r²SCAN run on SrC2N2Se2 in C2/c, no. 15 finished: average Sr-site bond length (4 nearest neighbors) = 2.693 Å